Computed values

PBEsol gives Al<sub>6</sub>BP<sub>7</sub> (space group No. 160) a v<sub>t</sub> (polycrystal) of 4.431 km s⁻¹ and a Debye temperature from elastic constants of 548.7 K.

PBEsol gives Au<sub>2</sub>SiSe<sub>3</sub> (space group No. 9) a v<sub>t</sub> (polycrystal) of 1.464 km s⁻¹ and a Debye temperature from elastic constants of 170.4 K.

EAM (force field) predicts that Pd<sub>3</sub>Pt<sub>3</sub>Ag<sub>2</sub> (space group No. 10) has a v<sub>t</sub> (polycrystal) of 1.855 km s⁻¹ and a Debye temperature from elastic constants of 251.9 K.

PBEsol predicts that Sb2CrO2Se3 (space group I4/mmm) has a v<sub>t</sub> (polycrystal) of 2.374 km s⁻¹ and a Debye temperature from elastic constants of 304.6 K.

HSE06 gives TaAgPd (space group No. 40) a v<sub>t</sub> (polycrystal) of 1.746 km s⁻¹ and a Debye temperature from elastic constants of 232.3 K.

PBEsol gives BaSr<sub>2</sub>CaO<sub>4</sub> (space group No. 123) a v<sub>t</sub> (polycrystal) of 3.270 km s⁻¹ and a Debye temperature from elastic constants of 418.8 K.

MACE-MPA-0 (machine-learned potential) gives Cs<sub>3</sub>Rb<sub>3</sub>Au<sub>4</sub>I<sub>2</sub> (space group No. 12) a v<sub>t</sub> (polycrystal) of 1.018 km s⁻¹ and a Debye temperature from elastic constants of 92.12 K.

r²SCAN gives ZnYGaSe<sub>2</sub>STe (space group No. 1) (remark: doubtful: it relaxed to a cell whose proportions differ from the given one's by over 8%) a v<sub>t</sub> (polycrystal) of 1.632 km s⁻¹ and a Debye temperature from elastic constants of 179.8 K.

HSE06 gives Ga5N3O3 (space group Pmm2) a v<sub>t</sub> (polycrystal) of 3.191 km s⁻¹ and a Debye temperature from elastic constants of 458.8 K.

PET-MAD-S 1.6 (machine-learned potential) gives HfZr<sub>3</sub>Ru<sub>4</sub>Sb<sub>4</sub> (space group No. 215) a v<sub>t</sub> (polycrystal) of 1.974 km s⁻¹ and a Debye temperature from elastic constants of 239.9 K.

PET-OMat-S (machine-learned potential) gives Y2CoRu3P4 (space group C222) a v<sub>t</sub> (polycrystal) of 3.490 km s⁻¹ and a Debye temperature from elastic constants of 466.0 K.

PBEsol gives Al5As4Sb (space group R3m) a v<sub>t</sub> (polycrystal) of 3.091 km s⁻¹ and a Debye temperature from elastic constants of 354.8 K.

PBEsol gives Rb<sub>2</sub>PdO<sub>2</sub> (space group No. 71) a v<sub>t</sub> (polycrystal) of 2.093 km s⁻¹ and a Debye temperature from elastic constants of 268.3 K.

PET-OMat-S (machine-learned potential) predicts that Eu2Mg4AgAu (space group Amm2) has a v<sub>t</sub> (polycrystal) of 1.805 km s⁻¹ and a Debye temperature from elastic constants of 203.9 K.

PBEsol gives SnPb<sub>3</sub>S<sub>2</sub>Se<sub>2</sub> (space group No. 8) a v<sub>t</sub> (polycrystal) of 2.022 km s⁻¹ and a Debye temperature from elastic constants of 224.6 K.

MACE-MPA-0 (machine-learned potential) gives Mg4ZrSnO8 (space group P2/m) a v<sub>t</sub> (polycrystal) of 4.100 km s⁻¹ and a Debye temperature from elastic constants of 597.5 K.